{"compound": "amorphous hafnium silicon oxide (Hf0.81Si0.19O2)", "method": "r²SCAN with HSE06's shift", "remark": "a learned potential made the glass", "theoretical Tauc gap [eV]": 5.66, "refractive index at 633 nm": 2.006}
{"compound": "amorphous Si88B12 oxide", "method": "r²SCAN with HSE06's shift", "remark": "a learned potential made the glass", "theoretical Tauc gap [eV]": 8.32, "refractive index at 633 nm": 1.445}
{"compound": "amorphous Si-Al-Ca-O-N (cation ratio Si:Al:Ca = 43:37:20, N/(N+O) = 0.37)", "method": "r²SCAN with HSE06's shift", "remark": "a learned potential made the glass", "theoretical Tauc gap [eV]": 5.06, "refractive index at 633 nm": 1.789}
{"compound": "amorphous B-Si-O-N (cation ratio B:Si = 54:46, N/(N+O) = 0.11)", "method": "r²SCAN with HSE06's shift", "remark": "a learned potential made the glass", "theoretical Tauc gap [eV]": 6.02, "refractive index at 633 nm": 1.511}